{"formula": "bare InAs(110) surface", "case": "reaction H2O → OH* + H* (dissociative adsorption), 1.57 nm² slab cell", "xc": "transition-state theory on HSE06-D3(BJ)//r2SCAN+rVV10", "remark": "r2SCAN+rVV10 missed its lab check on barriers", "base-10 logarithm of the rate constant (s⁻¹) at 300 °C, with the adsorbed state as the initial state": -0.6, "base-10 logarithm of the rate constant (s⁻¹) at 400 °C, with the adsorbed state as the initial state": 1.4}
{"formula": "aqueous ligand substitution [Ir(H2O)6]³⁺ + C2H7NO → [Ir(C2H7NO)(H2O)4]³⁺ + 2 H2O", "case": "ligand, in any protonation state: ethanolamine", "xc": "LC-ωPBE-D3(BJ)/SMD//B3LYP-D4 with no outer waters", "remark": "the same calculation in ωB97M-V/SMD missed its lab check; the method's mean absolute error on like measurements is 10.4 log units", "lg K for complex formation at 25 °C": 19.9}
{"formula": "Si2CN4", "sg": "Aea2, no. 41", "case": "Ta_C", "xc": "DD-RSH-CAM", "remark": "spin-orbit coupling matters here, and is left out; less sure for a partly filled d or f shell; the carriers may be the host's own; a charge may not be stable; this method missed its lab check", "ε(3−/−) − Ev [eV]": 5.35, "Ec − ε(3−/−) [eV]": 2.11}
{"formula": "hafnium zirconium oxide HfZrO4", "sg": "Pc, no. 7", "case": "N_O-Si_Hf associate, orthorhombic (polar), (001) planes occupied alternately by Hf and Zr, defect charge +3, O site with CN = 3, C1 local symmetry", "xc": "HSE06 at r2SCAN's lattice", "interatomic distance d_N–O from the defect N, averaged over 2 adjacent O atoms [Å]": 1.436, "interatomic distance d_Si–O from the defect Si, averaged over 2 adjacent O atoms [Å]": 1.697}
{"formula": "isolated Ir adatom on Cu(110) under 3% biaxial compressive strain", "xc": "transition-state theory on RPBE with r2SCAN+rVV10's prefactor", "remark": "not checked against measurements; the adatom is metastable, as it's lower once it enters or rearranges the surface; the adatom is partly embedded, or the surface buckles under it; the prefactor is assumed, and may be tenfold off", "kex per path, adatom ↔ surface atom (T = 25 °C) [s⁻¹]": 2e+11}
{"formula": "bare InP(110) surface", "case": "reaction GeH4(g) → GeH3* + H* (dissociative adsorption; GeH3 goes to the In atom and H to the P atom) at two bonded surface atoms (bare In and bare P), 1.47 nm² slab cell", "xc": "r2SCAN+rVV10", "formed Ge-In bond length in the final state (FS) [Å]": 2.60, "formed H-P bond length in the final state (FS) [Å]": 1.42}
{"formula": "β-Si3N4(0001) slab with 6.0 NH2 and 6.0 NH surface sites per nm²", "case": "reaction N-Zr(NH2)(NMe2)2* + NH3 → N-Zr(NH2)2(NMe2)* + HNMe2 (co-reactant's ligand exchange; following N-H* + Zr(NMe2)4 → N-Zr(NMe2)3* + HNMe2 and then N-Zr(NMe2)3* + NH3 → N-Zr(NH2)(NMe2)2* + HNMe2; the grafted Zr is bonded to one NH and one NH2 of the surface), periodic cell with a 1.50 nm² cross section", "xc": "rev-vdW-DF2//r2SCAN+rVV10", "remark": "r2SCAN+rVV10 missed its lab check on barriers", "transition-state energy above the adsorbed reactants [eV]": 0.81, "barrier height measured from the separated reactants [eV]": 0.28, "reverse barrier height measured from the adsorbed product state [eV]": 0.67, "overall kinetic barrier (largest E_later − E_earlier over all pairs of states, counting desorption) [eV]": 0.90}
{"formula": "an extra Co atom in amorphous HfAl2O5", "case": "charge +1, Fermi level at mid-gap, mean over cells' lowest sites", "xc": "r2SCAN+rVV10 on r2SCAN geometries", "remark": "not checked against measurements; a learned potential made the glass", "incorporation energy with respect to bulk Co [eV]": 0.79, "E_sol (ref. free Co atom) [eV]": -4.10}
{"formula": "amorphous sp²-bonded BN", "case": "reaction B-N + H2S → B-SH + H-N of one molecule with one B-N bond, at one 1.48 Å bond picked for a low transition state and for a low product, with the attacked B bonded to 3 N, and the leaving N to 3 B at angles of 102° and 143° to the bond", "xc": "rev-vdW-DF2 on r2SCAN+rVV10 geometries", "remark": "not checked against measurements; the glass is a bond-switching model", "pre-reactive complex energy relative to the separated reactants (free molecule and empty glass) [eV]": -0.52}
{"formula": "gaseous GeCl3(NH2)", "case": "name: aminotrichlorogermane", "xc": "binary-encounter-Bethe (BEB) theory on G0W0 levels//ωB97X-D3(BJ)", "remark": "this method missed its lab check", "peak electron-impact total ionization cross section (TICS) [Å²]": 15.6}
{"formula": "WF6 adsorbed on fluorinated MgO(111), with 13.1 bridging F per nm²", "case": "coverage 1.09 per nm², intact", "xc": "r2SCAN+rVV10", "shortest nonbonded W···F distance between adsorbate W and surface F [Å]": 3.48, "maximum adsorption-induced W–F bond length change [Å]": 0.001}
{"formula": "rhodium silicide RhSi", "sg": "Pnma, no. 62", "case": "Ti_Si", "xc": "optB86b-vdW on r2SCAN geometries", "remark": "not checked against measurements", "defect formation energy of dissolved Ti, chemical potentials fixed by bulk Ti and bulk Si [eV]": 0.95}
{"formula": "tantalum nitride TaN", "sg": "P-6m2, no. 187", "case": "bismuth diffusion by exchange with a vacancy, occupying the N lattice site, associated with a missing N atom", "xc": "optB86b-vdW on r2SCAN geometries", "remark": "the same calculation in r2SCAN missed its lab check; a structure wasn't relaxed in its final electronic state", "Q at fixed vacancy concentration [eV]": 3.74}
{"formula": "added cobalt atom in densified amorphous SiO2", "case": "net charge +2, Fermi energy at midgap, cell average over ground-state sites", "xc": "HSE06 on r2SCAN geometries", "remark": "not checked against measurements; the glass is a bond-switching model", "E_sol (ref. free Co atom) [eV]": -1.36}
{"formula": "reactant complex of the gas-phase abstraction Rh(MeCp)(chd) + NH2 → Rh(cyclo[C(CH2)CHCHCHCH])(chd) + NH3", "case": "doublet; chd: 1,3-cyclohexadiene", "xc": "ωB97M-V//ωB97X-D3(BJ)", "remark": "not checked against measurements", "H − H(separated reactants) at 298 K [kJ mol⁻¹]": -0.6}
{"formula": "bilayer of boron phosphide on WSSe (Se-W-S from the bottom) in AbA Cb stacking", "case": "atomic planes listed from the bottom, A/B/C for anions, layers strained to share one in-plane unit cell", "xc": "rev-vdW-DF2", "remark": "not checked against measurements; sensitive to the choice of valence shells", "total energy relative to AbA Ba stacking [meV per unit cell]": -27.72, "interlayer gap Δz between the interfacial atomic planes [Å]": 3.271}
{"formula": "zircon (ZrSiO4)", "case": "N_O-V_O associate, charge 0, spin 1/2, about Cs symmetry, nucleus: O with 1 Si at 1.63 Å and 2 Zr at 2.16 to 2.24 Å, 3.54 Å from the atom with the most spin, mean of 2 alike", "xc": "r2SCAN on HSE06 geometries", "remark": "this charge is never the stable one", "quadrupolar coupling constant χ of oxygen-17 [MHz]": -2.35, "atomic spin population (Voronoi partitioning) [electrons]": 0.029}
{"formula": "a-InGaZnO (In:Ga:Zn = 10:1:1)", "case": "O atom (neighbours In at 2.11 Å (which has 5 O), In at 2.18 Å (5 O), In at 2.19 Å (5 O), In at 2.25 Å (6 O)), defect-free, melt-quenched sample 7", "xc": "r2SCAN ΔSCF", "remark": "not checked against measurements; a learned potential made the glass", "O 1s core-level binding energy shift relative to the O average in the defect-free film [eV]": -0.11}
{"formula": "free-standing ZrO2 slab (parent phase: polar orthorhombic Pca21, orientation: (111), cation layers: 6)", "case": "polar axis c, with 1 × (OH⁻ added on the positive face and H⁺ added on the negative face), doped with 1 Al for Zr and 1 interstitial H per 46 Å² cell, dopants in the outermost cation layer at the polarization's negative face", "xc": "r2SCAN on r2SCAN+rVV10 geometries", "remark": "not checked against measurements; includes a lasting rearrangement of the host", "energy of solution of aluminum from corundum and H2O, forming monoclinic ZrO2 [eV per Al]": -0.156}
{"formula": "Zn segregated at the Σ7 (321)[-111] symmetric tilt grain boundary in fcc Ir", "case": "Ir substitutional site, 2.0 Å off the boundary plane, 1 solute/0.83 nm²", "xc": "r²SCAN", "remark": "this method missed its lab check", "E_seg relative to a substitutional site in bulk Ir (negative if bound) [eV]": -0.08}
{"formula": "sapphire (Al2O3)", "case": "Cl_O-V_Al associate, lowest-energy configuration for each charge state", "xc": "DD-r2SCAN", "remark": "the supercell may bias an open shell's anisotropy; not checked against measurements", "change in formation energy per unit tensile biaxial strain in the (001) plane for charge state -1 with the Fermi level at the valence band maximum [meV/%]": -295, "dE_f/dε for uniaxial stress ∥ [100] (ε > 0 in tension, q = -1, EF = E_VBM, min. over orientations) [meV/%]": -171, "maximum strain derivative of the defect formation energy over orientations, uniaxial tension along [100], charge state -1, Fermi level at the VBM [meV/%]": -36}
{"formula": "SiH2Cl2/RuO2(110), clean surface", "case": "undissociated, 0.85 molecules/nm²", "xc": "rev-vdW-DF2", "remark": "the same calculation in r2SCAN+rVV10 missed its lab check; at best metastable, as a reacted form is lower in r2SCAN+rVV10", "adsorption energy, defined as E(adsorbate/surface) − E(surface) − E(free adsorbate) [eV]": -1.22}
{"formula": "gas-phase dissociation WO2(OtBu)2 → WO2(OtBu) + OtBu", "xc": "ωB97M-V//ωB97X-D3(BJ)", "remark": "not checked against measurements", "bond strength (BDE, 0 K) [eV]": 4.78}
{"formula": "short-circuited TiN(111)/Hf0.5Zr0.5O2(001)/TiN(111) capacitor with a polar Pca2_1 film and Ti-terminated electrodes", "case": "tFE = 10 cation layers, ordered cations, B1-TiN strained to the FE lattice, abrupt monodomain model, P vs. cubic fluorite", "xc": "r2SCAN+rVV10", "remark": "not checked against measurements; the film became distorted at an interface", "out-of-plane internal field E_int in the film (positive if parallel to the polarization) [MV/cm]": -2.1}